Simulation summary

amorphous SiO2 film surface with an areal OH density of 4.1/nm², reaction O-H* + Ru(EtCp)2 → O-Ru(EtCp)* + EtCpH (Ru(EtCp)2 = bis(ethylcyclopentadienyl)ruthenium) at a full inhibitor layer of 1,2,4-triazole (bound by triazole + OH* → C2H2N3* + H2O; 3.4 per nm²), surface cell area 1.45 nm² by rev-vdW-DF2//r2SCAN+rVV10 (remark: not checked against measurements; from a constrained structure, not a true saddle; one patch of a glass that a learned potential made; the slab has a lower form) → saddle-point energy relative to the isolated reactants 5.27 eV, Ea from the adsorbed state 5.98 eV